Calculated properties

r²SCAN predicts that a Zn atom (bonded to 5 O; 2.62 Å from the defect) at interstitial H (charge +1; as a hydroxyl; nearest metals Zn at 2.5 Å, In at 2.6 Å, Zn at 2.6 Å, Zn at 2.6 Å and In at 3.0 Å) in amorphous ternary oxide containing indium and zinc in a mole ratio of 1 to 2 (remark: such values missed their lab check; a learned potential made the glass; includes a lasting rearrangement of the glass) has an electric quadrupole interaction constant C_Q(⁶⁷Zn) of 16.3 MHz and a quadrupole asymmetry parameter η of 0.15. HSE gives a Mn-on-Al substitution (MnAl) in rhombohedral LAO (total magnetic moment 3 μB for q = +1 and 4 μB for q = 0) (remark: from an extrapolated curve; such barriers missed their lab check, and real ones can be far lower) a classical electron-capture energy barrier from the crossing of the configuration-coordinate curves, initial charge +1 of 0.38 eV. LDA on r²SCAN+rVV10 geometries gives a shorted capacitor of polar (Pca21) ZrO2 (001) between W(110) electrodes (8 cation planes thick, bcc W strained to fit the film, abrupt single-domain model, polarization counted from cubic fluorite, with 1/2 O removed and 1/2 F added for each outermost cation at its top interface, polarized toward the top interface) (remark: not checked against measurements) a normal component of the electric field within the film (negative if directed against the polarisation) of -0.3 MV/cm. r²SCAN+rVV10 predicts that a free-standing (112) slab of tetragonal (P42/nmc) HfO$_2$ with 8 cation layers (3 adsorbed HCl per face per 36 Å² surface unit cell, indices based on a 3.6 × 3.6 × 5.2 Å unit cell) (remark: not checked against measurements; it may have no barrier to the lower form; sensitive to the arrangement of H; only metastable) has an average bond length in cation layer 7 from the surface with the higher vacuum level of 2.157 Å and an average bond length in cation layer 8 from the surface with the higher vacuum level of 2.198 Å. PBEsol (partly with r²SCAN force constants) + T-matrix and Boltzmann transport predicts that K on Zn's site in wurtzite ZnO (P63mc) (charge -1, no free-carrier scattering, 1e20 defects/cm³) (remark: the same calculation in r2SCAN missed its lab check on dopants that give free carriers; the defect's scattering is probably a little low) has a defect contribution to the mean phonon scattering rate at 1.5 THz of 13 ns⁻¹, a defect contribution to the mean phonon scattering rate at 2 THz of 74 ns⁻¹, a defect contribution to the mean phonon scattering rate at 3 THz of 50 ns⁻¹ and a defect contribution to the mean phonon scattering rate at 4 THz of 38 ns⁻¹. LAK on r²SCAN geometries gives an In atom (neighbours O at 2.14, 2.17, 2.24, 2.25 and 2.40 Å; H at 1.72 Å; nearest metal Ga at 3.11 Å; 1.72 Å from the defect) at interstitial H (charge -1; as H on metal; nearest metals In at 1.7 Å, Ga at 2.3 Å, Ga at 2.7 Å, Ga at 2.9 Å and Ga at 3.0 Å) in amorphous ternary oxide containing indium and gallium in a mole ratio of 1 to 5 (remark: such values missed their lab check, which had only other elements; a learned potential made the glass; usually not the lowest form at this charge; includes a lasting rearrangement of the glass) a C_Q (e²qQ/h) of ¹¹⁵In of -405 MHz and a quadrupole asymmetry parameter η of 0.67. HSE06-D3(BJ)//r²SCAN+rVV10 predicts that the reaction AlEt3 → AlEt2* + Et* (dissociative adsorption) on bare Si(100) in the buckled-dimer p(2×2) phase (1.18 nm² supercell) (remark: its k-points omit Γ, so the gap may be too wide) has a computed thin-slab band gap including surface states before the reaction of 0.80 eV, a vacuum-aligned highest occupied eigenvalue of the initial slab of -5.50 eV, a slab LUMO energy relative to vacuum before the reaction step of -4.70 eV and a computed final-state thin-slab band gap (products adsorbed, surface states included) of 1.00 eV. GGA-PBEsol predicts that the band of the rock of CH3 bonded to N (the higher in wavenumber of 2 such; one mode per cell) at the reacting site after the step SiMe3(NMe2) → SiMe3* + NMe2* on clean InP(110) (cell area 1.5 nm²) (remark: not checked against measurements; the product may have lower forms; rough, from few k-points) has an in-plane infrared intensity I$_x$ + I$_y$ per cell of 61 km/mol. HSE gives B on Ga's site next to Fe on Ga's site in wurtzite GaN (P63mc) (in its lowest form at each charge) (remark: not checked against measurements) an ε(+1/0) − E$_{VBM}$ at ΔV/V = -1.5% (hydrostatic) of 0.161 eV, an ε(+1/0) − E$_{VBM}$ at ΔV/V = +1.5% (hydrostatic) of 0.377 eV, an ε(+1/0) − E$_{VBM}$ at +2% biaxial (001) strain of 0.487 eV, an ε(+1/0) − E$_{VBM}$ for the lowest-energy orientation under [100] uniaxial stress at -1% strain of 0.221 eV and an ε(+1/0) − E$_{VBM}$ for the lowest-energy orientation under [100] uniaxial stress at +1% strain of 0.317 eV. TASK predicts that interstitial O near the interface of amorphous SiO2 on amorphous InGaZnO4 (1.2 Å into the amorphous InGaZnO4 from interface 1, bonded to 1 In + 1 O at charge +2, bonded to 2 Ga + 1 In at charge -2) (remark: one site in one model; shallow levels aren't counted; includes a wider rearrangement of the stack; the defect moves or rebonds away from this site) has a stable defect charge at E$_F$ − E$_V$ = 0, with E$_V$ that of a-InGaZnO$_4$ of 2 e and a stable charge q with the Fermi energy at the amorphous InGaZnO$_4$ conduction-band edge of -2 e. HISS gives a Sn-on-Mg substitution (SnMg) in MgO (magnesia) (total magnetic moment 1 μB for q = +1 and 0 μB for q = 0) (remark: one charge is never the lowest (negative U)) a mass-weighted atomic displacement between the relaxed +1 and 0 charge states of 1.28 amu^½ Å and a maximum atomic displacement between charge states +1 and 0 of 0.12 Å. HSE06 ΔSCF on r²SCAN+rVV10 geometries gives a C atom (bonded to H and 2 C; one of 4 alike) of intact adsorbed HfCp2Cl2 on hydroxylated monoclinic ZrO2(-111), with 4.5 bridging OH per nm² (coverage 0.75 per nm²) (remark: not checked against measurements; partly dissociated, with a bond stretched by over 18%; at best metastable, as a reacted form is lower; a bond of the surface opens) a core-level C 1s binding-energy shift (relative to C bonded to H, 2 C and Hf in gaseous HfCp2Cl2) of -2.33 eV. r²SCAN-D4/SMD//B3LYP-D4 with no outer waters predicts that the aqueous conversion of [Fe(C3H2O4)2(H2O)2]²⁻ (octahedral, quintet, ligand bound by 4 carboxyl O) to [Fe(C3H2O4)2(H2O)]²⁻ (square pyramidal, quintet, ligand bound by 4 carboxyl O) (balanced by liquid water; ligand, in any protonation state: malonate) (remark: not checked against measurements) has a ΔG° at 25 °C of 6.5 kJ/mol. r²SCAN predicts that P diffusion along the coincidence interface of Mo(110) with Ti-terminated TiN(111) (matched at 14:13 surface cells, rotated by 0.8°, TiN strained by 0.2% and -2.7%) (remark: this method missed its lab check; an idealized interface) has a vacancy-mediated migration barrier of substitutional P on Mo sites along [$\bar{1}$11], as an P–vacancy pair of 1.45 eV, a vacancy-mediated migration barrier of substitutional P on Mo sites along [1$\bar{1}$2], as an P–vacancy pair of 1.45 eV, a P interstitial(cy) migration barrier along [$\bar{1}$11] of 2.60 eV and a P interstitial(cy) migration barrier along [1$\bar{1}$2] of 2.60 eV. rev-vdW-DF2//r²SCAN+rVV10 gives SiMe3(NMe2) adsorbed on fluorinated bixbyite In2O3(111), with 10.1 F per nm² (coverage 0.56 per nm², intact) (remark: not checked against measurements; one of several forms of this termination) a ΔE$_{ads}$ (negative means binding) of -1.25 eV. r²SCAN+rVV10 predicts that the Pt(111)/w-Al$_{0.67}$Sc$_{0.33}$N(0001)/Pt(111) capacitor in short circuit (8 cation planes thick, ordered alloy with zigzag chains of the rarer cation, fcc Pt strained to fit the film, abrupt single-domain model, with Ru in place of the metal of the electrode's first plane at its top interface, polarized away from the top interface, at the interface that the polarization points away from) (remark: not checked against measurements; an electrode reconstructed) has an areal density of contacts between aluminum in the film and ruthenium in the electrode of 21.7 per nm², a minimum Al(film)–Ru(electrode) interatomic distance d$_{min}$ of 2.89 Å and an average Al(film)–Ru(electrode) contact distance of 3.07 Å. r²SCAN+rVV10//rev-vdW-DF2 predicts that the reaction Ru(acac)2(CO)$_2$* → Ru(acac)2(CO)* + CO* on Ru(0001) precovered with 13.2 Al per nm² (1.59 nm² cell, acac: acetylacetonate) (remark: the same calculation in rev-vdW-DF2 missed its lab check on clean surfaces' barriers; the barrier may be far too high, as the path may not begin at the reactant's lowest pose; the surface itself rearranges; the search may have missed a lower arrangement of the layer; it binds differently on the clean surface) has an E$_{TS}$(covered) − E$_{TS}$(clean), both relative to the gas phase of 1.10 eV. r²SCAN+rVV10 gives the band of the C-H stretch of CH2 bonded to C and N (the lower in wavenumber of 2 such; one mode per cell) at the reacting site before the step O-Hf(NEtMe)(OH)2* + H2O → O-Hf(OH)3* + HNEtMe (earlier: Hf(NEtMe)4 binds at O-H and loses NEtMe as HNEtMe, then H2O replaces the grafted group's NEtMe with OH, releasing HNEtMe (twice)) on α-cristobalite SiO$_2$(101) surface with 4.9 single silanol groups per nm² (cell area 1.6 nm²) (remark: not checked against measurements) an infrared intensity per cell for polarization perpendicular to the surface of 80 km/mol. r²SCAN gives one impact of a neutral 35 eV Ar atom on reconstructed F-terminated a-Al$_2$O$_3$ surface (perpendicular incidence, target point 0.1 Å from the highest Al, line 0.84 Å from F lying 1.3 Å above the top and 0.10 Å from Al lying at the top, substrate at 0 K) (remark: not checked against measurements; one trajectory, not a mean; a learned potential made the glass) a post-impact energy of the relaxed slab and all species leaving it, kinetic energy excluded, with respect to the original slab and the isolated projectile of 1.39 eV. r²SCAN+rVV10 predicts that Si0.5Ge0.5(100)-(2×1), with one H on each dimer atom, after adsorbing 4.9 HCl per nm² (1.23 nm² cell) (remark: a rebuilt layer, which a real surface needn't reach; one random arrangement of the alloy; this method missed its lab check on level shifts) has a HOMO level of the slab's upper half relative to vacuum of -5.59 eV and an E$_{CBM}$ − E$_{vac}$ for the slab's top half of -4.00 eV. r²SCAN ΔSCF gives a W atom (bonded to 1 H at 1.84 Å and 10 W at 2.65 to 3.18 Å; bonded to the added H; 2.1 Å into the electrode from the electrode's outer plane) at interstitial H (3.3 Å into the electrode from the electrode's outer plane) in a stack of monoclinic HfO2(010) between W(110) electrodes with 5.6 more O per nm² (remark: atoms' shifts narrowly missed their lab check; one small model of the interface) a W 4f7/2 XPS peak position in binding energy (E$_F$ = 0, calibrated to one measured peak) of 31.29 eV and an E$_B$(W 4f) − mean E$_B$(W 4f, defect-free electrode interior) of 0.19 eV. HSE06 on r²SCAN geometries gives an O atom (neighbours Zn at 1.92 Å (which has 4 O), Zn at 2.02 Å (4 O), Zn at 2.05 Å (3 O), In at 2.23 Å (5 O); 2.67 Å from the defect) at interstitial H (charge -1; as H on metal; nearest metals Zn at 1.7 Å, In at 2.1 Å, In at 3.0 Å, Zn at 3.3 Å and In at 3.9 Å) in amorphous ternary oxide containing indium and zinc in a mole ratio of 2 to 1 (remark: such values missed their lab check; a learned potential made the glass; usually not the lowest form at this charge) a ¹⁷O C_Q of -1.40 MHz and a quadrupole asymmetry parameter η of 0.47. LAK on r²SCAN geometries gives an In atom (bonded to 7 O; to 5 O without the defect; 2.85 Å from the defect) at interstitial H (charge +1; as a hydroxyl; nearest metals Zn at 2.5 Å, In at 2.5 Å, In at 2.8 Å, In at 2.9 Å and Ga at 2.9 Å) in a-InGaZnO (In:Ga:Zn = 3:1:2) (remark: such values missed their lab check, which had only other elements; a learned potential made the glass) a C_Q (e²qQ/h) of ¹¹⁵In of -463 MHz. HSE predicts that N substituting for O near the a-Al$_2$O$_3$/a-InGa$_3$Zn$_2$O$_8$ interface (site with 1 Ga, 2 In and 1 Zn neighbors in amorphous InGa$_3$Zn$_2$O$_8$, 6.3 Å away from interface 1) (remark: one site in one model; a metastable level; the glass itself may hold the carrier; includes a wider rearrangement of the stack; a lower state of another sort isn't counted; not converged with the cell's size; an unsure charge correction; this method missed its lab check) has a thermodynamic transition level ε(+5/+4) relative to the valence band maximum of amorphous InGa$_3$Zn$_2$O$_8$ of 2.23 eV, an E$_C$ − E$_t$ (+5/+4, a-InGa$_3$Zn$_2$O$_8$) of 0.63 eV, a thermodynamic transition level ε(+5/+4) relative to the valence band maximum of amorphous Al$_2$O$_3$ of 2.01 eV, an E$_C$ − E$_t$ (+5/+4, a-Al$_2$O$_3$) of 3.43 eV, a thermodynamic transition level ε(+4/+3) relative to the valence band maximum of amorphous InGa$_3$Zn$_2$O$_8$ of 2.15 eV and an E$_C$ − E$_t$ (+4/+3, a-InGa$_3$Zn$_2$O$_8$) of 0.71 eV.